* α-cristobalite SiO₂(101) with a single-silanol density of 4.9 nm⁻², band of the bend of CH bonded to two C and Hf (the 3rd highest in wavenumber of 4 such; 6 modes per cell) at the reacting site after the step O-H* + Hf(MeCp)2Me(OMe) → O-Hf(MeCp)2Me* + MeOH, 1.6 nm² supercell: r2SCAN+rVV10 (remark: such values missed their lab check in r2SCAN+rVV10; the product may have lower forms) harmonic wavenumber of the band's lowest mode 861 cm-1, harmonic wavenumber of the band's highest mode 953 cm-1, harmonic wavenumber (as seen by a field normal to the surface) 894 cm-1, harmonic wavenumber (as seen by a field parallel to the surface) 880 cm-1